Computed values

CuPt-ordered InGaP2 (R3m), +1% biaxial strain in the (10-10) plane / hybrid DFT (HSE06) / calculated minimum vertical band gap: 1.383 eV; vs experiment: unstrained Ga0.5In0.5P (CuPt-ordered, R3m): band gap = 1.85 eV (298 K, ordered alloy, smallest gap observed)
chalcopyrite CuAlS2 (I-42d) / Hartree-Fock / calculated band gap: 10.5 eV; vs experiment: band gap = 3.5 eV (chalcopyrite, 298 K)